- bare (010) face of beta-Ga2O3, Si atom (in Cl4Si2; bonded to 2 Cl and Si, and to O of the surface; Si-Cl 2.04 Å, Si-Si 2.36 Å, Si-surface O 1.60 Å) of reacted Si2Cl6 (split into Cl4Si2 (on O) and 2 × Cl (on Ga)), coverage 0.73 per nm²: r²SCAN on r²SCAN+rVV10 geometries (remark: the surface is metastable, as it has a lower form; other products may be lower) Bader charge of Si (ground state) 2.56 e, Bader charge of Si (with the core hole, counting its charge) 1.73 e, adsorbate's gain of Bader electrons with the core hole (which overstates the charge transfer) 0.33
- amorphous InGaZnO4 with 6.9 OH/nm², band of the symmetric Si-Cl stretch of Cl bonded to Si (the 2nd highest in wavenumber of 3 such; one mode per cell) at the reacting site before the step O-H* + O-Si(SiCl3)Cl2* → (O)2Si(SiCl3)Cl* + HCl (earlier: Si2Cl6 binds at O-H and loses Cl as HCl; SiCl3 = trichlorosilyl), 1.2 nm² cell: DFT (PBEsol) (remark: one small patch, and a learned potential made the glass) mean length of the stretching bonds 2.059 Å
- the reaction CH3OH* → CH3* + OH* on Mo(321) precovered with 10.8 F per nm², 1.11 nm² cell: harmonic transition-state theory on r²SCAN+rVV10//rev-vdW-DF2 (remark: the same calculation in rev-vdW-DF2 missed its lab check on clean surfaces' barriers; a structure isn't fully relaxed) log10 of the forward rate constant in s⁻¹ (200 °C) 7.8, log10 of the forward rate constant in s⁻¹ (300 °C) 9.2, log10 of the forward rate constant in s⁻¹ (400 °C) 10.3, log10 of the backward rate constant in s⁻¹ (300 °C, per site at unit coverages) -2.0, log10 of the reaction probability per collision from the gas (300 °C, if the layer doesn't block it) -2.3
- SiH2Cl2 adsorbed on Si-terminated Mo3Si(110) precovered with 14.8 F per nm², 1.35 nm² cell: rev-vdW-DF2 (remark: the surface itself rearranges; the layer rearranges into a lower form than its reference; it may split as it lands; may include a further rebuilding of the surface) net Bader charge on the adsorbate 0.03 e, work function change on adsorption -0.17 eV, highest harmonic wavenumber of the adsorbate 2227 cm-1
- m-hafnium(IV) oxide, interstitial Rh atom, charge 0, spin 1/2, about C1 symmetry, nucleus: O with 3 Hf at 2.09 to 2.15 Å and 1 Rh at 2.17 Å, 2.17 Å from the atom with the most spin: hybrid DFT (HSE06) (remark: this charge is never the stable one) net p spin on the atom (in its PAW sphere) 0.039 electrons
- H-covered Si(001)-(2×1) with unrebonded SB step edges, apart from the reacting sites, reaction GeCl4(g) → GeCl3* + Cl* (dissociative adsorption) at two neighbouring atoms of a step's edge (bare Si and bare Si), 4.73 nm² cell: r²SCAN+rVV10 (remark: not checked against measurements) adsorption energy before reaction (negative if bound) -0.41 eV, reaction energy (from the separated reactants to the product) -2.88 eV
- O out-diffusion at the Si-terminated hexagonal MoSi2(10-11) surface, the most weakly bound atom of an adsorbed layer of 5.6 O atoms/nm² (4 per cell), with the others left on the surface, from its most stable site up to 2.15 Å deep to that on the surface: RPBE on rescaled rev-vdW-DF2 geometries (remark: not checked against measurements; the saddle leads to a state with a displaced host atom; not the effective barrier, as the route passes a lower minimum that would trap the atom) energy of the saddle point relative to the starting site (without zero-point energy) 0.00 eV
- T-phase (P42/nmc) HfO2 (101) film with 6 layers of metal ions and vacuum on both sides, indexed on a 3.6 × 3.6 × 5.2 Å cell, bare, doped with 1 Ca for Hf and 1 O vacancy per 45 Å² cell, dopants in the middle layers: r²SCAN+rVV10 (remark: not checked against measurements; the doped film is only metastable) mean change on doping in the bond vectors of cation layer 1 (counted from the surface, mean of both faces) 0.20 Å, mean change on doping in the bond vectors of cation layer 2 (counted from the surface, mean of both faces) 0.29 Å, mean change on doping in the bond vectors of cation layer 3 (counted from the surface, mean of both faces) 0.28 Å
- carborundum in #186, Nb substituting for Si at the C-core vacancy-type Frank partial dislocation, 4H polytype, Burgers vector 1/4[0001], line along ⟨11-20⟩, fault plane (0001), lowest core structure found, one defect per 12.3 Å of line: DFT (r2SCAN) (remark: this method missed its lab check in Si) binding energy to the dislocation (positive if they attract, Fermi level at mid-gap, charge 0 at the core and +1 in the bulk) 2.19 eV, binding energy to the dislocation (positive if they attract, charge +1) 2.15 eV, binding energy to the dislocation (positive if they attract, charge 0) 2.67 eV
- P-doped amorphous SiO2 (PSG) with eight Si atoms for every P atom (simulation cell Si32P4O74), reaction Si-O + H2S → Si-SH + H-O of one molecule with one Si-O bond, at one 1.63 Å bond picked for a low product, with the attacked Si bonded to 4 O, and the leaving O to 2 Si at an angle of 137° to the bond, in the product: r²SCAN+rVV10 (remark: the glass is a bond-switching model) Bader charge of the attacked Si 3.14 e, Bader charge of the leaving O -1.47 e, Bader charge of the molecule's S -0.69 e, Bader charge of the transferred H 0.66 e
- wurtzite GaN in P63mc, Li on Ga's site next to interstitial F, net spin 0 μB at charge +1 and 1 μB at charge 0: DD-r²SCAN (remark: the same atoms are lower as another defect; the spin is unsure; may be a broken-symmetry spin state; such values missed their lab check) effective phonon energy (charge +1, along the +1/0 configuration coordinate) 29 meV, relaxation energy (charge 0, from the geometry of charge +1) 0.86 eV, Huang Rhys factor (charge 0, from the geometry of charge +1) 25, effective phonon energy (charge 0, along the +1/0 configuration coordinate) 31 meV, emission width at 0 K (electron capture at charge +1) 0.38 eV
- individual Os atom on an uncovered AlN(10-10) substrate: DFT (PBEsol) (remark: the same calculation in r2SCAN+rVV10 missed its lab check on metal adatoms; functionals disagree on its spin) adsorption energy from the free atom (negative if bound) -4.330 eV
- tetragonal polymorph of ZrO2 (P42/nmc) with tin replacing 6.25% of the host cations, clamped to the polar phase's (001) plane at -2% biaxial strain, in its own lowest orientation, one quasi-random Zr30Sn2O64 cell: DFT (r2SCAN) (remark: the same calculation in r2SCAN+rVV10 missed its lab check) mean static permittivity (at fixed strain) 46.7, static permittivity normal to the film (at fixed strain, with its fourfold axis along the film's normal) 17.9, lowest principal static permittivity (at fixed strain) 17.9, middle principal static permittivity (at fixed strain) 50.1, highest principal static permittivity (at fixed strain) 72.1
- amorphous SiO2 with an OH coverage of 4.1 nm⁻², etch step (*O)2SiF(OH) + HCl(g) → (*O)2SiClF + H2O(g) (HCl replacing OH), at a site where one Si atom starts bonded to F at 1.59, O at 1.59, O at 1.61, O at 1.63 Å, 1.45 nm² cell: r²SCAN+rVV10 (remark: this method missed its lab check on barriers; one patch of a glass that a learned potential made; one site of one small amorphous model; the reference surface relaxed to a lower form; the surface is metastable, as it has a lower form) activation barrier (from the adsorbed state) 0.92 eV
- B diffusion along the Σ7(321)[-111] STGB in fcc Rh: RPBE (remark: the same calculation in r2SCAN missed its lab check) energy of the substitutional B above the most stable state of B there 0.88 eV, energy of the interstitial B above the most stable state of B there 0.00 eV
- LiF(100), ligand transfer F* + SiFCl3 → Cl* + SiF2Cl2, which hands Cl to a top Li atom (originally bonded to 5 F), 1.18 nm² cell: transition-state theory on r²SCAN+rVV10 (remark: this method missed its lab check on barriers; a lower path may exist; the saddle may be that of another motion) log10 of the rate of crossing the barrier in s⁻¹ (from the gas at 1 Torr, per free site, 150 °C) -5.4, log10 of the rate of crossing the barrier in s⁻¹ (from the gas at 1 Torr, per free site, 250 °C) -4.2, log10 of the rate of crossing the barrier in s⁻¹ (from the gas at 1 Torr, per free site, 350 °C) -3.4, log10 of the rate constant of crossing the barrier in s⁻¹ (from the adsorbed state, 150 °C) 1.5, log10 of the rate constant of crossing the barrier in s⁻¹ (from the adsorbed state, 250 °C) 3.5, log10 of the rate constant of crossing the barrier in s⁻¹ (from the adsorbed state, 350 °C) 4.8
- one gallium atom incorporated on the nickel sublattice of NiSi at 5.0 Å below the Ni/Si-terminated (010) face, axes b < a < c: rev-vdW-DF2 height of Ga above the clean surface's top atoms -4.92 Å, displacement of Ga from the lattice site 0.09 Å, distance from Ga to the nearest Si 2.44 Å, distance from Ga to the nearest Ni 2.59 Å, Bader charge of Ga 0.18 e, largest displacement of a host atom 0.23 Å
- bixbyite In2O3 in Ia-3, N on O's site next to Zn on In's site, charge +2, C1 symmetry, atom: the defect's N, with 1 O and 1 Zn as neighbours: DFT (r2SCAN) bond angle O-N-Zn 85 degrees
- Si0.5Ge0.5(100) p(2×2) buckled-dimer surface with 13.1 Br atoms nm⁻² adsorbed on the initially clean surface, reaction 1/2 Br2(g) → Br(surface), 1.23 nm² cell: RPBE//r²SCAN+rVV10 (remark: r2SCAN+rVV10 missed its lab check on metals; a rebuilt layer, which a real surface needn't reach; one random arrangement of the alloy) mean reaction energy (from 9.8 per nm² up to this coverage) -0.60 eV
- a Ge dangling bond (backed by three Ge) near the interface of Al2O3 on Ge(001), 0.7 Å into the Ge from interface 1, the upper (001) face of Ge against Al2O3, total charge 0, reaction: Ge-H → H in one of that atom's back bonds: HISS (remark: one path at one site in one model; not checked against measurements) reaction energy (final less initial state) 0.72 eV
- h-boron nitride in #194, B vacancy, net spin 2 μB at charge -1 and 1 μB at charge -2: r²SCAN + one-dimensional multiphonon theory with HSE06 coupling (remark: one vibration describes it poorly; the carrier changes its orbital on the way; other routes probably dominate; such values missed their lab check badly, and real capture can be far faster) direct multiphonon capture cross-section at 300 K (hole capture at charge -2) 1.6e-21 cm²
- hydroxylated α-Al2O3(0001), with 15.3 bridging OH per nm², band of the bend of OH bonded to two Al (the 2nd highest in wavenumber of 4 such; 2 modes per cell) at the reacting site after the step O-H* + MoF6 → O-MoF5* + HF, 1.4 nm² cell: DFT (PBEsol) (remark: not checked against measurements; the product may have lower forms) infrared intensity (per cell, field normal to the surface) 15 km/mol
- Al diffusion along the Σ13 (431)[-111] symmetric tilt grain boundary in fcc Cu: DFT (PBEsol) (remark: the same calculation in r2SCAN missed its lab check; may depend on the cell's width) migration barrier of the Al interstitial or interstitialcy (along [-111]) 1.56 eV, migration barrier of the Al interstitial or interstitialcy (along [2-57]) 1.56 eV
- (10-10)-oriented ruthenium with 17.4 × 10¹⁴ oxygen atoms/cm² added to its bare surface, recoil ejection of O from the surface, kick along the outward normal to the O atom, which has 2 O-Ru bonds to the surface and is outermost, 0.92 nm² cell at 0 K: RPBE on r²SCAN geometries (remark: the same calculation in r2SCAN missed its lab check on differences between elements' cohesive energies) frozen-atom removal energy (to take neutral O far away with every atom frozen) 5.55 eV
- hydrogen interstitial defect in amorphous In-Sn-Zn oxide of metal composition In:Sn:Zn = 3:1:2, 145-atom sample no. 6, Fermi level at the conduction band minimum, against ½H2: HISS (remark: a learned potential made the glass; the activation energy is too high, to judge by measurements on In-Ga-Zn oxides) lowest formation energy plus long-range migration barrier (charge +1) 0.30 eV
- reaction Al(hfac)(CH3)2* → Al(CH3)2* + hfac* on Al/Cu-terminated θ-CuAl2(101), hfac: hexafluoroacetylacetonate: RPBE//rev-vdW-DF2 (remark: this method puts whole depositions too far uphill; the surface itself rearranges) reaction energy (each species adsorbed separately) 0.72 eV
- Mg/TiN(111) (single adatom, 1 ML NH adsorbed at next-layer N sites), unreacted with the surface: r²SCAN+rVV10 (remark: this method missed its lab check; an idealized termination) binding energy against the free atom (positive if bound) 1.67 eV
- gallium zinc oxide (amorphous, 1 Ga per 2 Zn), Zn atom (bonded to 4 O at 1.91 to 2.06 Å) (the 3rd highest in coupling of 3 such), defect-free, quenched sample 4: r²SCAN with semicore states (remark: such values missed their lab check; a learned potential made the glass) quadrupole coupling C_Q of ⁶⁷Zn -23.2 MHz
- baddeleyite (zirconium(IV) oxide), Pb replacing Zr, charge -1, spin 1/2, about C1 symmetry, nucleus: O with 2 Zr at 1.99 to 2.10 Å and 1 Pb at 2.17 Å, 2.17 Å from the atom with the most spin: r²SCAN on HSE06 geometries (remark: this charge is never the stable one) quadrupole coupling eQVzz/h of ¹⁷O -1.93 MHz, net spin on the atom (in its Voronoi cell) 0.100 electrons
- zinc-blende cadmium(II) telluride in #216, interstitial H atom complexed with an interstitial H atom, charge 0, D2d symmetry, local vibrational mode: the 4th highest of 5, a hindered rotation of H2, far from harmonic, degenerate: DFT (r2SCAN) harmonic wavenumber 180 cm-1
- N in-diffusion at γ-TiAl(110) with Al termination, indices of the four-atom cell, the most weakly bound atom of an adsorbed layer of 4.4 N atoms/nm² (3 per cell), with the others left on the surface, from its most stable site up to 2.15 Å deep to that 2.15 to 5 Å deep: BEEF-vdW + harmonic transition-state theory on rescaled rev-vdW-DF2 geometries and vibrations (remark: not checked against measurements; the shallow and deep sites lie at nearly one depth) log10 of the rate constant in s⁻¹ (200 °C) -8.3, log10 of the rate constant in s⁻¹ (300 °C) -4.6, log10 of the rate constant in s⁻¹ (400 °C) -1.9
- reaction Al(EtCp)Cl* → AlCl* + (EtCp)* on Al/Ru-terminated RuAl(110): harmonic transition-state theory on optB88-vdW//rev-vdW-DF2 (remark: the same calculation in rev-vdW-DF2 missed its lab check on barriers) log10 of the backward rate constant in s⁻¹ (300 °C, per site at unit coverages) 9.6